adsorbed Zr monomer at a type-B step (triangular microfacet) on Ru(0001) by transition-state theory on PBEsol (remark: the same calculation in r2SCAN+rVV10 missed its lab check on barriers) → Γ_edge per path for hops along the step foot at 25 °C 4.5e+07 s⁻¹, Γ_edge per path for hops along the step foot at 100 °C 3.8e+08 s⁻¹, Γ_edge per path for hops along the step foot at 250 °C 4.4e+09 s⁻¹, Γ_edge per path for hops along the step foot at 400 °C 1.7e+10 s⁻¹
a single Zn adatom at a close-packed step of Ir(100) by transition-state theory on RPBE with r2SCAN+rVV10's prefactor (remark: the same calculation in r2SCAN+rVV10 missed its lab check on barriers) → Γ_edge per path for hops along the step foot at 25 °C 47000 s⁻¹, Γ_edge per path for hops along the step foot at 100 °C 1.9e+06 s⁻¹, Γ_edge per path for hops along the step foot at 250 °C 1.3e+08 s⁻¹, Γ_edge per path for hops along the step foot at 400 °C 1.4e+09 s⁻¹
lone W adatom at a square-microfaceted A step on Cu(111) by transition-state theory on r2SCAN+rVV10 (remark: this method missed its lab check on barriers; the adatom is metastable, as it's lower once it enters or rearranges the surface) → Γ_edge per path for hops along the step foot at 25 °C 860000 s⁻¹, Γ_edge per path for hops along the step foot at 100 °C 1.7e+07 s⁻¹, Γ_edge per path for hops along the step foot at 250 °C 5e+08 s⁻¹, Γ_edge per path for hops along the step foot at 400 °C 3.3e+09 s⁻¹
Hf/Pt(100), single adatom at a close-packed step by transition-state theory on RPBE with r2SCAN+rVV10's prefactor (remark: the same calculation in r2SCAN+rVV10 missed its lab check on barriers; the adatom is metastable, as it's lower once it enters or rearranges the surface) → Γ_edge per path for hops along the step foot at 25 °C 0.066 s⁻¹, Γ_edge per path for hops along the step foot at 100 °C 37 s⁻¹, Γ_edge per path for hops along the step foot at 250 °C 50000 s⁻¹, Γ_edge per path for hops along the step foot at 400 °C 2.7e+06 s⁻¹